Simulation summary

Q: What does transition-state theory on r²SCAN+rVV10 give for the reaction O-H* + InCp → O-In* + CpH (first ligand exchange) on hydroxylated In<sub>2</sub>O<sub>3</sub> (bixbyite) (111), 3.4 bridging OH/nm^2 (1.78 nm² cell) (remark: this method missed its lab check on barriers; a higher saddle may lie on the way; a lower path may exist)?
A: The log rate (base 10, s⁻¹ per free site) with the gas at 1 Torr as the initial state, at 400 °C is 1.9, the log10 of the rate constant in s⁻¹ from the adsorbed state at 100 °C is -4.7, the log10 of the rate constant in s⁻¹ from the adsorbed state at 200 °C is -0.9, the log10 of the rate constant in s⁻¹ from the adsorbed state at 300 °C is 1.5 and the log10 of the rate constant in s⁻¹ from the adsorbed state at 400 °C is 3.3.

Q: What does transition-state theory on RPBE//r²SCAN+rVV10 give for the etch step (*N)2(*NH)Si(NH2) + H2O(g) → (*N)2(*NH)Si(OH) + NH3(g) (H2O replacing NH2) on amorphous Si<sub>3</sub>N<sub>4</sub> substrate covered with NH<sub>2</sub> at 4.3 per nm² and NH at 4.3 per nm² (at the Si that starts bonded to N at 1.71, N at 1.71, N at 1.81 and N at 1.85 Å, whose 1.71 Å bond breaks, 1.16 nm² cell) (remark: r2SCAN+rVV10 missed its lab check on barriers; its edge-sharing tetrahedra may be unusually reactive; one patch of a glass that a learned potential made; one site of one small amorphous model; other bonds change too; the surface is metastable, as it has a lower form)?
A: The log10 of the rate of passage through the TS in s⁻¹ per free site from the gas-phase reactant at 1 Torr and 25 °C is -21.0, the log10 of the rate of passage through the TS in s⁻¹ per free site from the gas-phase reactant at 1 Torr and 250 °C is -11.2 and the log10 of the rate of passage through the TS in s⁻¹ per free site from the gas-phase reactant at 1 Torr and 600 °C is -5.9.

Task: estimate the transition-state theory on rev-vdW-DF2//r²SCAN+rVV10 result for the reaction AsH3(g) → AsH2* + H* (dissociative adsorption) at two atoms of one trimer (bare As and bare As) on clean GaAs(111)B(2×2) slab (1.66 nm² cell) (remark: r2SCAN+rVV10 missed its lab check on barriers).
Answer: log rate (base 10, s⁻¹ per free site) with the gas at 1 Torr as the initial state, at 400 °C -9.2, log rate (base 10, s⁻¹ per free site) with the gas at 1 Torr as the initial state, at 550 °C -6.9, log rate (base 10, s⁻¹ per free site) with the gas at 1 Torr as the initial state, at 700 °C -5.3, log10 of the rate constant in s⁻¹ from the adsorbed state at 400 °C -1.3 and log10 of the rate constant in s⁻¹ from the adsorbed state at 550 °C 1.1

Task: estimate the transition-state theory on RPBE//r²SCAN+rVV10 result for the etch step *PH + HF(g) → F (on 2 In) + *PH-H (HF splitting its H-F bond) on InP(100)-(2×2), ending in P dimers with one H each (1.39 nm² cell) (remark: not checked against measurements).
Answer: lg(r/s⁻¹) per free surface site at 25 °C, starting from the gas at a pressure of 1 Torr -5.2, lg(r/s⁻¹) per free surface site at 250 °C, starting from the gas at a pressure of 1 Torr -1.8, lg(r/s⁻¹) per free surface site at 600 °C, starting from the gas at a pressure of 1 Torr 0.1 and log10 of the rate constant (s⁻¹) from the adsorbed state at 25 °C 1.7

Q: What does transition-state theory on r²SCAN+rVV10 give for the etch step (*O)3SiF + HCl(g) → (*O)2SiClF + *OH (HCl breaking the Si-O back bond) on amorphous SiO<sub>2</sub> slab with an areal density of 4.1 OH per nm² (at a site where one Si atom starts bonded to F at 1.58, O at 1.60, O at 1.61, O at 1.63 Å, 1.45 nm² cell) (remark: this method missed its lab check on barriers; one patch of a glass that a learned potential made; one site of one small amorphous model; the reference surface relaxed to a lower form; the surface is metastable, as it has a lower form)?
A: The lg(r/s⁻¹) per free surface site at 25 °C, starting from the gas at a pressure of 1 Torr is -15.3, the lg(r/s⁻¹) per free surface site at 250 °C, starting from the gas at a pressure of 1 Torr is -7.8, the lg(r/s⁻¹) per free surface site at 600 °C, starting from the gas at a pressure of 1 Torr is -3.7, the log10 of the rate constant (s⁻¹) from the adsorbed state at 25 °C is -10.5, the log10 of the rate constant (s⁻¹) from the adsorbed state at 250 °C is -0.8 and the log10 of the rate constant (s⁻¹) from the adsorbed state at 600 °C is 4.3.

Q: What does transition-state theory on rev-vdW-DF2//r²SCAN+rVV10 give for the etch step (*Ge)GeF3 + HF(g) → *GeH + GeF4(g) (HF breaking the last Ge-Ge back bond; once the site has reacted with 2 HF) on Ge(100)-(2×1):H with one H per dimer atom (1.28 nm² cell) (remark: r2SCAN+rVV10 missed its lab check on barriers; a lower path may exist)?
A: The log10 of the rate of passage through the TS in s⁻¹ per free site from the gas-phase reactant at 1 Torr and 25 °C is -23.1, the log10 of the rate of passage through the TS in s⁻¹ per free site from the gas-phase reactant at 1 Torr and 250 °C is -12.0, the log10 of the rate of passage through the TS in s⁻¹ per free site from the gas-phase reactant at 1 Torr and 600 °C is -6.0, the log10 of the rate constant in s⁻¹ for reaction from the adsorbed state at 25 °C is -19.2, the log10 of the rate constant in s⁻¹ for reaction from the adsorbed state at 250 °C is -5.7 and the log10 of the rate constant in s⁻¹ for reaction from the adsorbed state at 600 °C is 1.5.

Task: estimate the transition-state theory on r²SCAN+rVV10 result for the reaction Si2H6(g) → SiH3* + SiH3* (dissociative adsorption) at the two atoms of one dimer (bare Si and bare Si) on Si(001)-2×1 with H background coverage around the reaction site and one Ga surface atom at the nearest like site not bonded to that site (no H on Ga, 2.36 nm² cell) (remark: this method missed its lab check on barriers).
Answer: log rate (base 10, s⁻¹ per free site) with the gas at 1 Torr as the initial state, at 400 °C 1.4, log rate (base 10, s⁻¹ per free site) with the gas at 1 Torr as the initial state, at 600 °C 1.6, log rate (base 10, s⁻¹ per free site) with the gas at 1 Torr as the initial state, at 800 °C 1.8, log rate (base 10, s⁻¹ per free site) with the gas at 1 Torr as the initial state, at 1000 °C 1.9, log10 of the rate constant in s⁻¹ from the adsorbed state at 400 °C 8.0 and log10 of the rate constant in s⁻¹ from the adsorbed state at 600 °C 9.0

Task: estimate the transition-state theory on HSE06-D3(BJ)//r²SCAN+rVV10 result for the reaction GeCl4(g) + H* → GeCl3* + HCl(g) (exchange with a surface group; the two bonds swap partners) at a surface Si atom on Si(001)-2x1:H (2.36 nm² cell) (remark: not checked against measurements).
Answer: log rate (base 10, s⁻¹ per free site) with the gas at 1 Torr as the initial state, at 400 °C -6.2, log rate (base 10, s⁻¹ per free site) with the gas at 1 Torr as the initial state, at 600 °C -4.1, log rate (base 10, s⁻¹ per free site) with the gas at 1 Torr as the initial state, at 800 °C -2.7, log rate (base 10, s⁻¹ per free site) with the gas at 1 Torr as the initial state, at 1000 °C -1.7, log10 of the rate constant in s⁻¹ from the adsorbed state at 400 °C 1.6 and log10 of the rate constant in s⁻¹ from the adsorbed state at 600 °C 4.3

Q: What does transition-state theory on r²SCAN+rVV10 give for the reaction SiHCl3(g) → SiHCl2* + Cl* (dissociative adsorption; SiHCl2 goes to the As atom and Cl to the Si atom) at the two atoms of one dimer (bare Si and bare As) on otherwise H-covered Si(001)-2×1 (2.36 nm² cell) (remark: this method missed its lab check on barriers)?
A: The log rate (base 10, s⁻¹ per free site) with the gas at 1 Torr as the initial state, at 400 °C is -3.8, the log rate (base 10, s⁻¹ per free site) with the gas at 1 Torr as the initial state, at 600 °C is -2.5, the log rate (base 10, s⁻¹ per free site) with the gas at 1 Torr as the initial state, at 800 °C is -1.7, the log rate (base 10, s⁻¹ per free site) with the gas at 1 Torr as the initial state, at 1000 °C is -1.1, the log10 of the rate constant in s⁻¹ from the adsorbed state at 400 °C is 5.1 and the log10 of the rate constant in s⁻¹ from the adsorbed state at 600 °C is 6.7.

Task: estimate the transition-state theory on rev-vdW-DF2//r²SCAN+rVV10 result for the reaction PH3(g) → PH2* + H* (dissociative adsorption; PH2 goes to the Si atom and H to the Ge atom) at the two atoms of one dimer (bare Si and bare Ge) on otherwise H-terminated Si(001)-(2×1) (2.36 nm² cell) (remark: r2SCAN+rVV10 missed its lab check on barriers).
Answer: log rate (base 10, s⁻¹ per free site) with the gas at 1 Torr as the initial state, at 400 °C 4.3, log rate (base 10, s⁻¹ per free site) with the gas at 1 Torr as the initial state, at 600 °C 3.9, log rate (base 10, s⁻¹ per free site) with the gas at 1 Torr as the initial state, at 800 °C 3.7, log rate (base 10, s⁻¹ per free site) with the gas at 1 Torr as the initial state, at 1000 °C 3.5, log10 of the rate constant in s⁻¹ from the adsorbed state at 400 °C 7.6 and log10 of the rate constant in s⁻¹ from the adsorbed state at 600 °C 8.7

Q: What does transition-state theory on RPBE//r²SCAN+rVV10 give for the reaction SiH3CH3(g) → SiH2CH3* + H* (dissociative adsorption) at the two atoms of one dimer (bare Si and bare Si) on clean Si(001)-(2×1) with one Sn substituted at the closest like top-layer site that is not bonded to the reaction site (2.36 nm² cell) (remark: r2SCAN+rVV10 missed its lab check on barriers)?
A: The log rate (base 10, s⁻¹ per free site) with the gas at 1 Torr as the initial state, at 400 °C is -1.2, the log rate (base 10, s⁻¹ per free site) with the gas at 1 Torr as the initial state, at 600 °C is -0.5, the log rate (base 10, s⁻¹ per free site) with the gas at 1 Torr as the initial state, at 800 °C is 0.1 and the log rate (base 10, s⁻¹ per free site) with the gas at 1 Torr as the initial state, at 1000 °C is 0.4.

Task: estimate the transition-state theory on HSE06-D3(BJ)//r²SCAN+rVV10 result for the etch step CF3I(g) → CF3 (on 1 O and 1 Ti) + I (on 1 Ti) (CF3I breaking its C-I bond) on tetragonal SrTiO<sub>3</sub>(001) (clean, TiO<sub>2</sub>-terminated) (1.21 nm² cell) (remark: not checked against measurements).
Answer: lg(r/s⁻¹) per free surface site at 25 °C, starting from the gas at a pressure of 1 Torr -26.8, lg(r/s⁻¹) per free surface site at 250 °C, starting from the gas at a pressure of 1 Torr -14.9, lg(r/s⁻¹) per free surface site at 600 °C, starting from the gas at a pressure of 1 Torr -8.4, log10 of the rate constant (s⁻¹) from the adsorbed state at 25 °C -25.3, log10 of the rate constant (s⁻¹) from the adsorbed state at 250 °C -9.1 and log10 of the rate constant (s⁻¹) from the adsorbed state at 600 °C -0.5

Q: What does transition-state theory on RPBE//r²SCAN+rVV10 give for the ligand transfer F* + SiHCl(CH3)2 → Cl* + SiHF(CH3)2, which hands Cl to a top Al atom (originally bonded to 4 F and 2 O) on amorphous-state AlOF (1.39 nm² cell) (remark: r2SCAN+rVV10 missed its lab check on barriers; one site of one small amorphous model; the starting site has a lower form)?
A: The lg(r/s⁻¹) per free surface site at 150 °C, starting from the gas at a pressure of 1 Torr is -18.7, the lg(r/s⁻¹) per free surface site at 250 °C, starting from the gas at a pressure of 1 Torr is -15.0 and the lg(r/s⁻¹) per free surface site at 350 °C, starting from the gas at a pressure of 1 Torr is -12.5.

Q: What does transition-state theory on r²SCAN+rVV10 give for the reaction N-H* + TiCl4 → N-TiCl3* + HCl (first ligand exchange) on TiN(111), with a full layer of NH in the places of the next N (0.93 nm² cell) (remark: this method missed its lab check on barriers; a higher saddle may lie on the way; a lower path may exist)?
A: The log rate (base 10, s⁻¹ per free site) with the gas at 1 Torr as the initial state, at 300 °C is 3.9, the log rate (base 10, s⁻¹ per free site) with the gas at 1 Torr as the initial state, at 400 °C is 3.5, the log10 of the rate constant in s⁻¹ from the adsorbed state at 100 °C is 1.2, the log10 of the rate constant in s⁻¹ from the adsorbed state at 200 °C is 3.3, the log10 of the rate constant in s⁻¹ from the adsorbed state at 300 °C is 4.6 and the log10 of the rate constant in s⁻¹ from the adsorbed state at 400 °C is 5.6.

Task: estimate the transition-state theory on rev-vdW-DF2//r²SCAN+rVV10 result for the ligand transfer F* + Zn(CH3)2 → CH3* + ZnF(CH3), which hands CH3 to a top Zn atom (originally bonded to 4 F and 1 O) on (10-10) surface of fluorinated wurtzite-type ZnO, 11.9 F atoms/nm² (1.34 nm² cell) (remark: r2SCAN+rVV10 missed its lab check on barriers; other bonds change too; the products lie above the transition state; the surface is metastable, as it has a lower form).
Answer: lg(r/s⁻¹) per free surface site at 150 °C, starting from the gas at a pressure of 1 Torr 1.9, lg(r/s⁻¹) per free surface site at 250 °C, starting from the gas at a pressure of 1 Torr 1.8, lg(r/s⁻¹) per free surface site at 350 °C, starting from the gas at a pressure of 1 Torr 1.8, log10(k/s⁻¹) from an intermediate at 150 °C 7.0, log10(k/s⁻¹) from an intermediate at 250 °C 8.1 and log10(k/s⁻¹) from an intermediate at 350 °C 8.8

Task: estimate the transition-state theory on r²SCAN+rVV10 result for the reaction NH2* + H2O2 → OOH* + NH3 (surface group's replacement) on amorphous Si2N2O with 1.7 NH2, 3.4 OH and 3.4 NH per nm² (1.18 nm² cell) (remark: not checked against measurements; its edge-sharing tetrahedra may be unusually reactive; one patch of a glass that a learned potential made).
Answer: log rate (base 10, s⁻¹ per free site) with the gas at 1 Torr as the initial state, at 100 °C 0.4, log rate (base 10, s⁻¹ per free site) with the gas at 1 Torr as the initial state, at 200 °C 0.2, log rate (base 10, s⁻¹ per free site) with the gas at 1 Torr as the initial state, at 300 °C 0.1, log rate (base 10, s⁻¹ per free site) with the gas at 1 Torr as the initial state, at 400 °C 0.1, log10 of the rate constant in s⁻¹ from the adsorbed state at 100 °C 2.0 and log10 of the rate constant in s⁻¹ from the adsorbed state at 200 °C 3.9